Calculated properties

| Formula | Symmetry | Case | Functional | Remark | Result |
|---|---|---|---|---|---|
| product complex of the gas-phase ligand exchange MoOF4 + SiH3N(CH3)2 → MoO(N(CH3)2)F3 + SiH3F | - | singlet | PW6B95-D3(BJ)//ωB97X-D3(BJ) | not checked against measurements | enthalpy at 298 K relative to the separated reactants -111.1 kJ/mol |
| amorphous HfO2 with 6.7 OH per 100 Å² of surface | - | reaction OH* + AcOH → OAc* + H2O (AcOH = acetic acid), 1.19 nm² cell | r2SCAN+rVV10 | one patch of a glass that a learned potential made | length of the new Hf-O bond in the product 2.24 Å |
| an isolated pair of neutral Zn and Sr atoms | - | lowest electronic state found, relative to the separate atoms | scalar-relativistic PBE0 | not checked against measurements | interaction energy (0.25 Å apart) 11524.9 eV; interaction energy (0.3 Å apart) 7440.2 eV; interaction energy (0.35 Å apart) 4969.5 eV; interaction energy (0.4 Å apart) 3473.5 eV; interaction energy (0.45 Å apart) 2479.5 eV; interaction energy (0.5 Å apart) 1810.7 eV |
| lutetium tritelluride | Cmcm | r2SCAN structure, axes a < c < b | r2SCAN with spin–orbit coupling + Boltzmann transport with a constant mean free path | not checked against measurements; without dispersion, so weakly bound layers or chains may lie too far apart | transverse orbital magnetoresistance Δρ/ρ (averaged over three axes, with field times mean free path at 100 T nm) 1.1 %; transverse orbital magnetoresistance Δρ/ρ (averaged over three axes, with field times mean free path at 1000 T nm) 71 %; longitudinal orbital magnetoresistance Δρ/ρ (averaged over three axes, with field times mean free path at 100 T nm) 0.54 %; longitudinal orbital magnetoresistance Δρ/ρ (averaged over three axes, with field times mean free path at 1000 T nm) 10 % |
| the gas-phase reaction W(CO)5(OH2) → W(CO)4(OH2) + CO | - | - | a collision-limit estimate on ωB97M(2)//PBE0-D3(BJ) | not checked against measurements | log10 of an upper bound on the high-pressure rate constant in s⁻¹ (200 °C) -0.3; log10 of an upper bound on the high-pressure rate constant in s⁻¹ (300 °C) 2.8; log10 of an upper bound on the high-pressure rate constant in s⁻¹ (400 °C) 5.0 |
| anatase TiO2 with 4 Ga for Ti and 4 Sb for Ti in 8 formula units | - | lowest arrangement found, stress-free, space group P2/c, the ideal anatase cell's axes a ≤ b, single domain at 0 K and fixed strain | DFT-PBEsol | the same calculation in r2SCAN+rVV10 missed its lab check | permittivity between fields of ±1 MV/cm (along b) 12.2; polarization induced by 1 MV/cm (along b) 0.99 μC/cm²; energy density stored at 1 MV/cm (along b) 0.50 J/cm³ |
| copper | Fm-3m | foreign Al atom on the (111) crystal face, unreconstructed, with the B step (close-packed, with a triangular microfacet), on the vicinal (332) surface with terraces 11.7 Å wide, one Al per 7.6 Å of step, with Al in place of a top-layer Cu atom at the step's foot | DFT-PBEsol | - | height above the unrelaxed step edge -2.02 Å; offset from the unrelaxed step edge towards the lower terrace 0.83 Å; shortest Al-Cu distance 2.49 Å |
| reaction IrCp(CO)2* + O* → IrCp(CO)* + CO2* on Ir(111) | - | - | harmonic transition-state theory on RPBE//rev-vdW-DF2 | a lower minimum than the products' lies just after the saddle; only an estimate, as no saddle converged | log10 of the backward rate constant in s⁻¹ (300 °C, per site at unit coverages) 1.7 |